Simulation summary

Compound & Symmetry & Case & Functional & Result & experiment \\
\hline
HfO2 & P42/nmc & +1% uniaxial strain along [001] & PET-OMat-S (machine-learned potential) & lowest optical-branch frequency at the BZ center (negative for an imaginary mode) 47.23 1/cm & - \\
In3AlP4 & P3m1, trigonal & - & MACE-MPA-0 (machine-learned potential) & atomic volume 25.1 Å^3/atom & - \\
PbSb2Te4 & I-4m2 & - & GGA-PBEsol & formation enthalpy -0.06 eV/atom & - \\
AlB3N4 & P3m1 & -2% biaxial strain in the (11-20) plane & r2SCAN+D4 & theoretical bandgap energy 4.12 eV & - \\
Ni5Zn2Al3 & P4/mmm, tetragonal & - & GGA-PBE & lattice parameter a 2.864 angstrom; lattice parameter c 14.77 angstrom; ρ_calc 6.925 g/cc; mean nearest-neighbour (NN) spacing 2.493 angstrom; shortest Zn–neighbor distance in the first coordination shell 2.512 angstrom; maximum first-shell Zn–neighbour separation r_max 2.972 angstrom & - \\
AsVO4 & Cmcm, orthorhombic & - & HSE06 hybrid DFT & theoretical bandgap energy 2.97 eV & - \\
pyrochlore La2Ti2O7 & Fd-3m & +1% uniaxial strain along [110] & CHGNet 0.3.0 (machine-learned potential) & E(ε) − E(0) 0.667 meV per atom; uniaxial stress (+ tensile, − compressive) 1.582 GPa & - \\
In4GaSb5 & R3m, rhombohedral & - & DFT-LDA & atomic volume 32.8 Å^3/atom & - \\
YF3 & Fm-3m, cubic & same cell size and shape as BiF3 & DFT-LDA & electron band mass 0.88 m0 & - \\
Ti3Bi & P6_3/mmc, hexagonal & under biaxial strain of -1% in the (0001) plane & GGA-PBE & theoretical bandgap energy 0.00 eV & unstrained Ti3Bi (phase not stated): band gap 0 eV (a metal, no gap) \\
K2SnGeCl6 & P4/mmm, tetragonal & under 8 GPa & GGA-PBE & theoretical bandgap energy 0.00 eV & - \\
WN & P6_3mc, hexagonal & same cell size and shape as NbN & r2SCAN meta-GGA & density of states within about 0.2 eV of the Fermi energy 0.777 states/eV per atom; Fermi velocity averaged over the Fermi surface 3.731 10⁵ m/s & - \\